Calculated properties

crystal, functional, elastic shear modulus [GPa], Young's modulus [GPa]
hexagonal La2O2S, r2SCAN, 53, 135